Simulation summary

Calculations on a neutral Y vacancy (V(Y)) (site 1 of 2) in GeTe₂Y₃ [Immm, no. 71] (30-atom supercell) with r²SCAN yield a DOS near EF (about ±0.4 eV) of 0.211 states/eV per atom.
Calculations on Ca2Pt3AuGe4 [C222] with PBEsol yield a DOS near EF (about ±0.4 eV) of 0.433 states/eV per atom.
With optB88-vdW, we obtain for MgRh₂ [Fd3̄m, no. 227] a DOS near EF (about ±0.4 eV) of 1.055 states/eV per atom.
Calculations on PtPu₂ [Pnma, no. 62] with r²SCAN yield a DOS near EF (about ±0.4 eV) of 2.153 states/eV per atom, a spin polarization around the Fermi energy of 72.88 % and a largest local magnetic moment (spin contribution) of 5.519 μB.
Calculations on WRu2Ni [P4/mmm] with r2SCAN+SOC yield a DOS near EF (about ±0.4 eV) of 0.643 states/eV per atom.
With rev-vdW-DF2, we obtain for Nb3In [Pm-3n] a DOS near EF (about ±0.4 eV) of 1.355 states/eV per atom.
Calculations on Sb substituting for Co in hcp Co [P63/mmc] (1 in 36) with r²SCAN yield a DOS near EF (about ±0.4 eV) of 0.821 states/eV per atom, a spin polarization around the Fermi energy of -65.86 % and a largest local magnetic moment (spin contribution) of 1.868 μB.
With r²SCAN, we obtain for a Ga-for-Au substitution (Ga(Au)) in A15 AuNb₃ (1/8 substitution) a DOS near EF (about ±0.4 eV) of 1.089 states/eV per atom.
Calculations on Ir3Rh [P4/mmm] with r2SCAN+SOC yield a DOS near EF (about ±0.4 eV) of 0.997 states/eV per atom.
With rev-vdW-DF2, we obtain for a neutral Hf vacancy (V(Hf)) (site 4 of 4) in Hf₄PtSe₆Te₄ [P3m1, no. 156] (45-atom supercell) a DOS near EF (about ±0.4 eV) of 0.202 states/eV per atom.
With r2SCAN+D3(BJ), we obtain for Cl substituting for Se (site 4 of 4) in Pt3TeSSe4 [P3m1] (1 in 16) a DOS near EF (about ±0.4 eV) of 0.265 states/eV per atom.
With r²SCAN, we obtain for Ge substituting for Si in CaRuPtSi2 [I-4m2] (1 in 10) a DOS near EF (about ±0.4 eV) of 0.319 states/eV per atom.
Calculations on Bi₃La₄Te [I4/mmm, no. 139] with rVV10 yield a DOS near EF (about ±0.4 eV) of 0.381 states/eV per atom.
Calculations on Ba substituting for K (8-fold site) in K3ZnF6 [I4/m] (1 in 9) with HSE06 yield a DOS near EF (about ±0.4 eV) of 0.409 states/eV per atom.
With r2SCAN+D3(BJ), we obtain for N₂TaY [Pnma, no. 62] a DOS near EF (about ±0.4 eV) of 0.191 states/eV per atom.
With r²SCAN, we obtain for Yb16AlPt15Bi16 [I-43m] (remark: doubtful: two programs disagree under PBEsol) a DOS near EF (about ±0.4 eV) of 5.376 states/eV per atom.
With r²SCAN, we obtain for neutral interstitial Si (Siᵢ) in AuLaSi₃Y [Fmmm, no. 69] (24-atom supercell) a DOS near EF (about ±0.4 eV) of 0.306 states/eV per atom.
With optB88-vdW, we obtain for L12 Al₃Ti a DOS near EF (about ±0.4 eV) of 0.549 states/eV per atom.
With HSE06, we obtain for a Ga-for-vanadium substitution (Ga(V)) in C15 TaV₂ [Fd3̄m, no. 227] (1/16 substitution) a DOS near EF (about ±0.4 eV) of 0.608 states/eV per atom.
Calculations on a Zr-for-Y substitution (Zr(Y)) (8-fold site) in Mn5Si3-type Si₃Y₅ (1/20 substitution) with HSE06 yield a DOS near EF (about ±0.4 eV) of 0.467 states/eV per atom.
With r²SCAN, we obtain for an Ag-for-Au substitution (Ag(Au)) in AuInPtY [F4̄3m, no. 216] (1/8 substitution) a DOS near EF (about ±0.4 eV) of 0.441 states/eV per atom.
With r²SCAN, we obtain for a neutral Zn vacancy (V(Zn)) (site 5 of 5) in PtSr₂Zn₇ [P4̄m2, no. 115] (30-atom supercell) a DOS near EF (about ±0.4 eV) of 0.422 states/eV per atom.
Calculations on H₅NiSr₂ [I4mm, no. 107] with M11-L (remark: doubtful: a missing or small moment may come from starting with too little spin, or none) yield a DOS near EF (about ±0.4 eV) of 0.307 states/eV per atom.
With rev-vdW-DF2, we obtain for a Sn-for-Si substitution (Sn(Si)) in C₅Mo₄SiW₂ [P3m1, no. 156] (1/4 substitution) a DOS near EF (about ±0.4 eV) of 0.404 states/eV per atom.